Task: estimate the diffusion Monte Carlo on cohesion (with LDA's fixed nodes, against r2SCAN+rVV10) result for Ba2H3I [P-3m1].
Answer: change in cohesive energy on going from DFT to diffusion QMC -0.07 eV atom⁻¹

Task: estimate the diffusion Monte Carlo on cohesion (with LDA's fixed nodes, against r2SCAN) result for beta-tellurium(VI) oxide.
Answer: change in cohesive energy on going from DFT to diffusion QMC -0.40 eV atom⁻¹

Task: estimate the diffusion Monte Carlo on cohesion (with LDA's fixed nodes, against r2SCAN) result for AlAs (aluminium arsenide).
Answer: change in cohesive energy on going from DFT to diffusion QMC -0.01 eV atom⁻¹

Q: What does diffusion Monte Carlo on cohesion (with LDA's fixed nodes, against r2SCAN+rVV10) give for NH4AlF4 [P42/mbc]?
A: The change in cohesive energy on going from DFT to diffusion QMC is -0.03 eV atom⁻¹.

Q: What does diffusion Monte Carlo on cohesion (with LDA's fixed nodes, against r2SCAN+rVV10) give for SbSiSe [C2/m]?
A: The change in cohesive energy on going from DFT to diffusion QMC is -0.15 eV atom⁻¹.

Q: What does diffusion Monte Carlo on cohesion (with LDA's fixed nodes, against r2SCAN) give for Na2B12H12 (sodium dodecahydrododecaborate) [P21/c]?
A: The change in cohesive energy on going from DFT to diffusion QMC is -0.07 eV atom⁻¹.

Task: estimate the diffusion Monte Carlo on cohesion (with LDA's fixed nodes, against r2SCAN) result for LiCaN [Pnma].
Answer: change in cohesive energy on going from DFT to diffusion QMC -0.12 eV atom⁻¹

Q: What does diffusion Monte Carlo on cohesion (with LDA's fixed nodes, against r2SCAN) give for RbSrBO3 [P213]?
A: The change in cohesive energy on going from DFT to diffusion QMC is -0.03 eV atom⁻¹.

Q: What does diffusion Monte Carlo on cohesion (with LDA's fixed nodes, against r2SCAN) give for Ba3Sr4O7 [R-3m]?
A: The change in cohesive energy on going from DFT to diffusion QMC is -0.11 eV atom⁻¹.

Q: What does diffusion Monte Carlo on cohesion (with LDA's fixed nodes, against r2SCAN) give for K2NaCl3 [P-3m1]?
A: The change in cohesive energy on going from DFT to diffusion QMC is 0.07 eV atom⁻¹.

Q: What does diffusion Monte Carlo on cohesion (with LDA's fixed nodes, against r2SCAN+rVV10) give for BaTeS3 [Pnma]?
A: The change in cohesive energy on going from DFT to diffusion QMC is -0.27 eV atom⁻¹.

Q: What does diffusion Monte Carlo on cohesion (with LDA's fixed nodes, against r2SCAN) give for Na2Ca3Al2F14 [I213]?
A: The change in cohesive energy on going from DFT to diffusion QMC is 0.01 eV atom⁻¹.

Task: estimate the diffusion Monte Carlo on cohesion (with LDA's fixed nodes, against r2SCAN) result for MgBeSi2Sb4 [I-4].
Answer: change in cohesive energy on going from DFT to diffusion QMC -0.01 eV atom⁻¹

Q: What does diffusion Monte Carlo on cohesion (with LDA's fixed nodes, against r2SCAN+rVV10) give for Si2N3H (silicon nitride imide) [Cmc21]?
A: The change in cohesive energy on going from DFT to diffusion QMC is 0.00 eV atom⁻¹.

Q: What does diffusion Monte Carlo on cohesion (with LDA's fixed nodes, against r2SCAN) give for wollastonite (CaSiO3) [P-1]?
A: The change in cohesive energy on going from DFT to diffusion QMC is -0.02 eV atom⁻¹.

Q: What does diffusion Monte Carlo on cohesion (with LDA's fixed nodes, against r2SCAN+rVV10) give for C4H12NBr [P4/nmm]?
A: The change in cohesive energy on going from DFT to diffusion QMC is 0.04 eV atom⁻¹.

Task: estimate the diffusion Monte Carlo on cohesion (with LDA's fixed nodes, against r2SCAN+rVV10) result for CaSb2F8 [C2/m].
Answer: change in cohesive energy on going from DFT to diffusion QMC -0.12 eV atom⁻¹

Task: estimate the diffusion Monte Carlo on cohesion (with LDA's fixed nodes, against r2SCAN) result for Cs2Ba(SeO3)2 [R-3m].
Answer: change in cohesive energy on going from DFT to diffusion QMC -0.08 eV atom⁻¹

Task: estimate the diffusion Monte Carlo on cohesion (with LDA's fixed nodes, against r2SCAN) result for Ca3AlN3 [P21/c].
Answer: change in cohesive energy on going from DFT to diffusion QMC -0.13 eV atom⁻¹

Q: What does diffusion Monte Carlo on cohesion (with LDA's fixed nodes, against r2SCAN) give for Y2Si3O3N4 [P-421m]?
A: The change in cohesive energy on going from DFT to diffusion QMC is 0.08 eV atom⁻¹.

Task: estimate the diffusion Monte Carlo on cohesion (with LDA's fixed nodes, against r2SCAN) result for LiScSiO4 [Pnma].
Answer: change in cohesive energy on going from DFT to diffusion QMC 0.01 eV atom⁻¹

Q: What does diffusion Monte Carlo on cohesion (with LDA's fixed nodes, against r2SCAN) give for CsHSeO4 [P21/c]?
A: The change in cohesive energy on going from DFT to diffusion QMC is -0.01 eV atom⁻¹.

Q: What does diffusion Monte Carlo on cohesion (with LDA's fixed nodes, against r2SCAN+rVV10) give for brownmillerite C2A?
A: The change in cohesive energy on going from DFT to diffusion QMC is -0.22 eV atom⁻¹.

Task: estimate the diffusion Monte Carlo on cohesion (with LDA's fixed nodes, against r2SCAN) result for MgBe2Te3 [Cmc21].
Answer: change in cohesive energy on going from DFT to diffusion QMC -0.04 eV atom⁻¹